Within r2SCAN+rVV10, Ti2ZrSe3H3I3 [Cm] (remark: doubtful: it includes the strain energy of another functional's geometry) is found to have an energy of mixing ΔE_mix (reference states: ZrSeHI and TiSeHI, both in space group R3m) of 10.44 meV per atom.